Computed values

clean Ru(0001), C atom (in C2H6NSi; bonded to 3 H and N; one of 2 alike) of reacted SiH3(NMe2) (split into C2H6NSi (on Ru) and 3 × H (on Ru)), surface coverage 0.99 nm⁻²
functional: RPBE ΔSCF on r²SCAN+rVV10 geometries
remark: not checked against measurements; other products may be lower; the hole is probably overscreened in this small cell; a charge-transfer final state, so the main line may lie higher
core-level C 1s binding-energy shift (relative to C bonded to 3 H and N in gaseous SiH3(NMe2), after adding the adsorbate-free surface's work function): -0.79 eV

amorphous SiO2 with 4.1 OH groups/nm², C atom (in C2H5S; bonded to 2 H, C and S) of the adsorbed product of the step OH* + EtSH → SEt* + H2O, surface coverage 0.69 nm⁻²
functional: r²SCAN ΔSCF on r²SCAN+rVV10 geometries
remark: not checked against measurements; one small patch, and a learned potential made the glass; the surface is metastable, as it has a lower form; the product may have lower forms
core-level C 1s binding-energy shift (relative to C bonded to 2 H, C and S in gaseous EtSH): -0.35 eV
initial-state part of the C 1s shift (relative to C bonded to 2 H, C and S in gaseous EtSH): 0.54 eV
final-state (screening) part of the C 1s shift (relative to C bonded to 2 H, C and S in gaseous EtSH): -0.89 eV

bare Si(100), with buckled dimers (p(2×2)), C atom (bonded to 3 H and C; C-C 1.51 Å) of intact adsorbed AlEt3, coverage 0.85 per nm²
functional: r²SCAN ΔSCF on r²SCAN+rVV10 geometries
remark: not checked against measurements; at best metastable, as a reacted form is lower
C 1s core-level shift with respect to C bound to 3 H and one C in gas-phase triethylaluminum: -1.06 eV
initial-state part of the C 1s shift (relative to C bonded to 3 H and C in gaseous AlEt3): 1.30 eV
final-state (screening) part of the C 1s shift (relative to C bonded to 3 H and C in gaseous AlEt3): -2.36 eV

clean Co(0001), C atom (in C2H5S; bonded to 2 H, C and S) of reacted EtSH (split into C2H5S (on Co) and H (on Co)), surface coverage 1.19 nm⁻²
functional: RPBE ΔSCF on r²SCAN+rVV10 geometries
remark: not checked against measurements; other products may be lower
core-level C 1s binding-energy shift (relative to C bonded to 2 H, C and S in gaseous EtSH, after adding the adsorbate-free surface's work function): -1.85 eV

hydroxyl-terminated α-Al2O3(0001) at a bridging OH coverage of 15.3 nm⁻², C atom (bonded to H, O and 2 C; one of 4 alike) of intact adsorbed Hf(OiPr)4, surface coverage 0.73 nm⁻²
functional: r²SCAN ΔSCF on r²SCAN+rVV10 geometries
remark: not checked against measurements
core-level C 1s binding-energy shift (relative to C bonded to H, O and 2 C in gaseous Hf(OiPr)4): -0.93 eV
initial-state part of the C 1s shift (relative to C bonded to H, O and 2 C in gaseous Hf(OiPr)4): -0.10 eV
final-state (screening) part of the C 1s shift (relative to C bonded to H, O and 2 C in gaseous Hf(OiPr)4): -0.83 eV

bare a-InGaZnO4, C atom (bonded to 2 H and C, and to Zn of the surface) of intact adsorbed GaEt3, surface coverage 0.86 nm⁻²
functional: PBEsol ΔSCF on r²SCAN+rVV10 geometries
remark: not checked against measurements; one small patch, and a learned potential made the glass; partly dissociated, with a bond stretched by over 18%; at best metastable, as a reacted form is lower
core-level C 1s binding-energy shift (relative to C bonded to 2 H, C and Ga in gaseous GaEt3): 0.43 eV

Mo(110)-(2×1) with 0.5 ML of O in threefold hollow sites, C atom (bonded to 3 H and Hf) of intact adsorbed HfCp2Me2, surface coverage 0.89 nm⁻²
functional: PBEsol ΔSCF on r²SCAN+rVV10 geometries
remark: not checked against measurements; at best metastable, as a reacted form is lower; the hole is probably overscreened in this small cell
core-level C 1s binding-energy shift (relative to C bonded to 3 H and Hf in gaseous HfCp2Me2, after adding the adsorbate-free surface's work function): 0.23 eV

bare, unpassivated (001) surface of the C54 polymorph of TiSi2, C atom (bonded to 2 F and C, and to Si of the surface) of intact adsorbed hexafluorobutadiene, surface coverage 0.64 nm⁻²
functional: PBEsol ΔSCF on r²SCAN+rVV10 geometries
remark: not checked against measurements; the thin slab distorts; the surface is metastable, as it has a lower form; at best metastable, as a reacted form is lower
C 1s binding energy shift with respect to C bound to 2 F and another C in gaseous C4F6 (adsorbate-free surface's work function added): -3.89 eV

Ir(111), with a quarter layer of O in fcc hollows (2×2), C atom (in CH3; bonded to 3 H, and to Ir of the surface; one of 2 alike) of reacted InMe3 (split into CH3In (on Ir) and 2 × CH3 (on Ir)), coverage 0.98 per nm²
functional: RPBE ΔSCF on r²SCAN+rVV10 geometries
remark: not checked against measurements; other products may be lower
C 1s core-level shift (CLS) referenced to C with 3 H and one In as bonded neighbors in the free TMIn molecule, corrected by adding the work function of the adsorbate-free surface: -0.95 eV

hydroxylated (-111) surface of monoclinic HfO2 with 2.3 terminal and 2.3 bridging OH groups per nm², C atom (in C10H24MoN3; bonded to 3 H and C; 3.7 Å above the adsorbate-free surface's top heavy atom; one of 3 alike) of the adsorbed product of the step O-H* + Mo(NtBu)2(NMe2)2 → O-Mo(NtBu)2(NMe2)* + HNMe2, surface coverage 0.76 nm⁻²
functional: HSE06 ΔSCF on r²SCAN+rVV10 geometries
remark: not checked against measurements; the product may have lower forms
core-level C 1s binding-energy shift (relative to C bonded to 3 H and C in gaseous Mo(NtBu)2(NMe2)2): 0.32 eV

β-Si3N4(0001) with 6.0 NH2 and 6.0 NH per nm², C atom (bonded to 3 H and Al; one of 3 alike) of intact adsorbed AlMe3, coverage 0.67 per nm²
functional: PBEsol ΔSCF on r²SCAN+rVV10 geometries
remark: not checked against measurements
C 1s core-level shift with respect to C bound to 3 H and Al in gaseous TMA: -2.55 eV

4H-silicon carbide (#186), C_i–P_C, 4H polytype, charge +1, on the C site with 4 Si at 1.89 Å, atom: C with 1 C at 1.48 Å, 2 Si at 1.80 to 1.89 Å and 1 P at 1.87 Å, part of the defect
functional: PBEsol ΔSCF on r²SCAN geometries
remark: such values missed their lab check; less sure, as charge may have moved towards the hole
C 1s BE shift referenced to the mean over C sites in the pristine host: 0.62 eV

bare Cu(111), C atom (bonded to 3 H and C; one of 2 alike) of intact adsorbed iPrOH, coverage 1.14 per nm²
functional: PBEsol ΔSCF on r²SCAN+rVV10 geometries
remark: not checked against measurements; the hole is probably overscreened in this small cell
core-level C 1s binding-energy shift (relative to C bonded to 3 H and C in gaseous iPrOH, after adding the adsorbate-free surface's work function): -0.88 eV

clean (110)-oriented RuAl surface, C atom (in C8H12Pt; bonded to H, 2 C and Pt) of reacted Pt(MeCp)Me3 (split into C8H12Pt (on Al and Ru), CH3 (on Al and Ru) and H (on Ru)), surface coverage 1.00 nm⁻²
functional: RPBE ΔSCF on r²SCAN+rVV10 geometries
remark: not checked against measurements; other products may be lower
core-level C 1s binding-energy shift (relative to C bonded to H, 2 C and Pt in gaseous Pt(MeCp)Me3, 1.41, 1.43 and 2.33 Å from its heavy neighbours, after adding the adsorbate-free surface's work function): -1.55 eV

diamond (carbon), point defect In_C, charge -1, atom: C with 3 C at 1.49 Å and 1 In at 1.90 Å, 1.9 Å from the defect
functional: HSE06 ΔSCF on r²SCAN geometries
remark: such values missed their lab check
C 1s core-level binding energy shift from the defect-free crystal: -3.11 eV

clean W(110), C atom (in C10H10Hf; bonded to H, 2 C and Hf, and to W of the surface) of reacted HfCp2Me2 (split into C10H10Hf (on W) and 2 × CH3 (on W)), surface coverage 0.88 nm⁻²
functional: r²SCAN ΔSCF on r²SCAN+rVV10 geometries
remark: not checked against measurements; other products may be lower
core-level C 1s binding-energy shift (relative to C bonded to H, 2 C and Hf in gaseous HfCp2Me2, after adding the adsorbate-free surface's work function): -0.48 eV
initial-state part of the C 1s shift (relative to C bonded to H, 2 C and Hf in gaseous HfCp2Me2, after adding the adsorbate-free surface's work function): 1.89 eV
final-state (screening) part of the C 1s shift (relative to C bonded to H, 2 C and Hf in gaseous HfCp2Me2, after adding the adsorbate-free surface's work function): -2.37 eV

clean Al(111), C atom (in CF; bonded to F, and to 3 Al of the surface) of reacted CF2 (split into CF (on Al) and F (on Al)), surface coverage 0.91 nm⁻²
functional: RPBE ΔSCF on r²SCAN+rVV10 geometries
remark: not checked against measurements; other products may be lower
XPS chemical shift of C 1s vs. C bonded to 2 F in CF2(g) (adsorbate-free surface work function added): -10.24 eV

clean (110)-oriented NiAl surface, C atom (bonded to 3 H and N; one of 4 alike) of intact adsorbed SiMe2(NMe2)2, surface coverage 1.08 nm⁻²
functional: RPBE ΔSCF on r²SCAN+rVV10 geometries
remark: not checked against measurements; the hole is probably overscreened in this small cell
EB(C 1s) + Φ(adsorbate-free surface) − EB(C 1s, C bonded to 3 H and N in SiMe2(NMe2)2 gas): -0.21 eV

bare m-ZrO2(-111) surface, C atom (in C6H18HfN3; bonded to 3 H and N; one of 6 alike) of the adsorbed product of the step Hf(NMe2)4 → Hf(NMe2)3* + NMe2*, surface coverage 0.75 nm⁻²
functional: PBEsol ΔSCF on r²SCAN+rVV10 geometries
remark: not checked against measurements; the product may have lower forms
C 1s binding energy shift relative to C bonded to 3 H and one N in gas-phase TDMAH: -0.17 eV

pristine bixbyite-type In2O3(111), C atom (in C3H9Si; bonded to 3 H and Si; one of 3 alike) of reacted SiMe3Cl (split into C3H9Si (on O) and Cl (on In)), surface coverage 0.56 nm⁻²
functional: HSE06 ΔSCF on r²SCAN+rVV10 geometries
remark: not checked against measurements; other products may be lower
C 1s BE shift referenced to C attached to 3 H and one Si in chlorotrimethylsilane vapor: -1.42 eV